Calculated properties

Within r2SCAN, the F_{O}–Va_{O} pair in α-Al2O3 (charge state +1) (remark: such values missed their lab check) is found to have an initial-state ΔBE(O 1s) vs. defect-free crystal (single atom at r = 3.9 Å from defect center) of 0.53 eV.

Ga_{Zn} in wurtzite OZn [P6_3mc, #186] (charge state +1) was studied in r2SCAN (remark: such values missed their lab check), where its average change in oxygen 1s binding energy from its perfect-crystal value for 4 atoms 1.9 Å from the defect center (initial-state approximation) equals 1.00 eV and its initial-state ΔBE(O 1s) vs. defect-free crystal (single atom at r = 3.2 Å from defect center) equals 0.45 eV.

Within r2SCAN, interstitial N in monoclinic ZrO2 [P21/c] (charge +1) (remark: such values missed their lab check) is found to have an initial-state O 1s core-level binding-energy shift relative to the perfect crystal (single atom 3.2 Å from the defect center, lower value of the 2 inequivalent sites at that distance) of 0.12 eV, an O 1s BE(defective) − BE(pristine), initial state only, 2-atom mean for the higher-valued of 2 kinds of site at 3.2 Å from the defect centre of 0.22 eV, an initial-state ΔBE(O 1s) vs. defect-free crystal (single atom at r = 3.9 Å from defect center) of 0.32 eV and an initial-state ΔBE(O 1s) vs. defect-free crystal (single atom at r = 4.8 Å from defect center) of 0.33 eV.

Within r2SCAN, Va_{O} in monoclinic HfO2 (net charge +2, at the O lattice position having 3 Hf atoms 2.04 to 2.14 Å away) (remark: such values missed their lab check) is found to have an initial-state ΔE_B(O 1s) w.r.t. perfect crystal (one atom at r = 2.9 Å from defect center, higher-valued of 2 site types at this r) of 0.50 eV, an initial-state ΔBE(O 1s) vs. defect-free crystal (single atom at r = 3.0 Å from defect center) of 0.41 eV, an initial-state ΔBE(O 1s) vs. defect-free crystal (single atom at r = 3.3 Å from defect center) of 0.34 eV, an initial-state O 1s core-level binding-energy shift relative to the perfect crystal (single atom 3.6 Å from the defect center, lower value of the 2 inequivalent sites at that distance) of 0.36 eV, an initial-state ΔE_B(O 1s) w.r.t. perfect crystal (one atom at r = 3.6 Å from defect center, higher-valued of 2 site types at this r) of 0.44 eV and an initial-state ΔBE(O 1s) vs. defect-free crystal (single atom at r = 4.1 Å from defect center) of 0.72 eV.

The Va_{In}–H_{i} pair in bixbyite In2O3 (net charge -2, at the In lattice position having 6 O atoms 2.13 to 2.23 Å away) was studied in r2SCAN (remark: such values missed their lab check), where its average change in oxygen 1s binding energy from its perfect-crystal value for 2 atoms 3.8 Å from the defect center (initial-state approximation) equals -0.48 eV.

Within r2SCAN, the H_{i}–O_{i} pair in quartz (O2Si) [P3_221, #154] (charge state -1) (remark: such values missed their lab check) is found to have an initial-state ΔBE(O 1s) vs. defect-free crystal (single atom at r = 3.1 Å from defect center) of -0.89 eV, an average change in oxygen 1s binding energy from its perfect-crystal value for 2 atoms 3.3 Å from the defect center (initial-state approximation) of -0.54 eV, an initial-state O 1s core-level binding-energy shift relative to the perfect crystal (single atom 3.8 Å from the defect center, lower value of the 2 inequivalent sites at that distance) of -1.26 eV and an initial-state ΔE_B(O 1s) w.r.t. perfect crystal (one atom at r = 3.8 Å from defect center, higher-valued of 2 site types at this r) of -0.99 eV.

Al on Ge's site next to interstitial H in rutile GeO2 [P42/mnm] (charge 0) was studied in r2SCAN (remark: such values missed their lab check), where its initial-state ΔE_B(O 1s) w.r.t. perfect crystal (one atom at r = 2.6 Å from defect center, higher-valued of 2 site types at this r) equals 0.07 eV, its initial-state ΔBE(O 1s) vs. defect-free crystal (single atom at r = 2.7 Å from defect center) equals 0.07 eV, its initial-state Ge 2p core-level binding-energy shift relative to the perfect crystal (single atom 2.8 Å from the defect center, lower value of the 2 inequivalent sites at that distance) equals 0.01 eV, its initial-state ΔE_B(Ge 2p) w.r.t. perfect crystal (one atom at r = 2.8 Å from defect center, higher-valued of 2 site types at this r) equals 0.24 eV, its initial-state O 1s core-level binding-energy shift relative to the perfect crystal (single atom 2.9 Å from the defect center, lower value of the 2 inequivalent sites at that distance) equals -0.59 eV and its initial-state ΔE_B(O 1s) w.r.t. perfect crystal (one atom at r = 2.9 Å from defect center, higher-valued of 2 site types at this r) equals 0.19 eV.

The Al_{Zr}–F_{O} pair in ordered Hf0.5Zr0.5O2 [Pc, #7] (polar orthorhombic, layer-by-layer Hf/Zr ordering on (001), defect charge 0, O site (nearest neighbors: 2 Zr at 2.04–2.16 Å, 1 Hf at 2.13 Å)) was studied in r2SCAN (remark: such values missed their lab check), where its initial-state ΔBE(O 1s) vs. defect-free crystal (single atom at r = 2.0 Å from defect center) equals -0.19 eV, its initial-state ΔBE(O 1s) vs. defect-free crystal (single atom at r = 2.2 Å from defect center) equals -0.19 eV, its initial-state ΔBE(O 1s) vs. defect-free crystal (single atom at r = 2.3 Å from defect center) equals -0.30 eV, its initial-state ΔBE(O 1s) vs. defect-free crystal (single atom at r = 2.5 Å from defect center) equals -0.36 eV, its initial-state ΔBE(O 1s) vs. defect-free crystal (single atom at r = 2.7 Å from defect center) equals -0.63 eV and its initial-state O 1s core-level binding-energy shift relative to the perfect crystal (single atom 2.9 Å from the defect center, lower value of the 2 inequivalent sites at that distance) equals -0.05 eV.

Within r2SCAN, Ga-site vanadium in β-Ga2O3 (net charge +2, at the Ga lattice position having 4 O atoms 1.84 to 1.87 Å away) (remark: such values missed their lab check) is found to have an initial-state O 1s core-level binding-energy shift relative to the perfect crystal (single atom 1.7 Å from the defect center, lower value of the 2 inequivalent sites at that distance) of 1.50 eV, an O 1s BE(defective) − BE(pristine), initial state only, 3-atom mean for the higher-valued of 2 kinds of site at 1.7 Å from the defect centre of 2.03 eV, an average initial-state O 1s core-level shift (CLS, binding-energy scale) from pristine bulk for 2 atoms in the shell 3.3 Å from the defect center, lower in value of the shell's 2 environments of 0.57 eV, an initial-state ΔE_B(O 1s) w.r.t. perfect crystal (one atom at r = 3.3 Å from defect center, higher-valued of 2 site types at this r) of 0.73 eV and an average change in oxygen 1s binding energy from its perfect-crystal value for 3 atoms 3.4 Å from the defect center (initial-state approximation) of 0.69 eV.

Within r2SCAN, H_{i} in periclase (MgO) (charge state -1) (remark: such values missed their lab check) is found to have an average change in oxygen 1s binding energy from its perfect-crystal value for 4 atoms 2.1 Å from the defect center (initial-state approximation) of -1.20 eV and an average change in oxygen 1s binding energy from its perfect-crystal value for 7 atoms 3.5 Å from the defect center (initial-state approximation) of -0.37 eV.

Within r2SCAN, the Zn_{Ga}–Va_{O} pair in GaInO4Zn [P2/m, #10] (host with row-type Ga–Zn order, defect in charge state -1 on the O site (neighbors: 2 Ga at 1.88–2.15 Å, 2 Zn at 1.97 Å)) (remark: such values missed their lab check) is found to have an average change in oxygen 1s binding energy from its perfect-crystal value for 2 atoms 4.0 Å from the defect center (initial-state approximation) of -0.42 eV and an initial-state ΔBE(O 1s) vs. defect-free crystal (single atom at r = 4.1 Å from defect center) of -0.43 eV.